First-principles data

Calculations on NiSiGe in P4/nmm (1 + 1 superlattice) with HSE yield a compression modulus of 142 GPa. With GGA-PBEsol, we obtain for rhombohedral Al2Ti2PtRh2 in R3m, No. 160 (SL with (m, n) = (1, 1)) a compression modulus of 181 GPa. Calculations on SrNi2GaSi in P4/nmm with SevenNet-0 (machine-learned potential) yield a compression modulus of 83 GPa. With SevenNet-0 (machine-learned potential), we obtain for tetragonal Eu2Ca2As2O in I4/mmm, No. 139 (SL with (m, n) = (1, 1)) a compression modulus of 52 GPa. Calculations on trigonal Au2Ce2SiGe in P3m1, No. 156 (SL with (m, n) = (1, 1)) with MACE-MPA-0 (machine-learned potential) yield a compression modulus of 73 GPa. With PET-OMat-S (machine-learned potential), we obtain for rhombohedral ZrScP2 in R-3m, No. 166 a compression modulus of 114 GPa. With PET-OMAD-S (machine-learned potential), we obtain for orthorhombic AuAgCa4N2 in Amm2, No. 38 (SL with (m, n) = (1, 1)) a compression modulus of 56 GPa. With PET-MAD-S 1.6 (machine-learned potential), we obtain for Sr4GeSi3 in Pmm2 a compression modulus of 44 GPa. Calculations on tetragonal Cr4AsP in P4/mmm, No. 123 (SL with (m, n) = (1, 1)) with GGA-PBEsol (remark: not the ground state) yield a compression modulus of 167 GPa. With GGA-PBEsol, we obtain for Cr4BC in P4/mbm (2 + 2 superlattice) a compression modulus of 332 GPa. With MACE-MPA-0 (machine-learned potential), we obtain for tetragonal GaCoFeGe in P4/mmm, No. 123 (SL with (m, n) = (2, 2)) a compression modulus of 169 GPa. Calculations on cubic ZnMgC in F-43m, No. 216 (SL with (m, n) = (1, 1)) with r²SCAN yield a compression modulus of 121 GPa.